Crystal & System & Method & Remark & ⁶⁹Ga quadrupolar coupling constant C$_Q$ [MHz] & Integrated spin magnetization in the atom's Voronoi volume [electrons] \\
\hline
gallium nitride GaN & manganese substitutional on gallium neighboring a nitrogen interstitial, charge 0, spin 5/2, about C1 symmetry, nucleus: Ga with 4 N at 1.93 to 1.96 Å, 3.1 Å from the atom with the most spin & DD-PBE0 on HSE06 geometries & a state with opposed spins is lower; not HSE06's ground state & 6.38 & 0.007 \\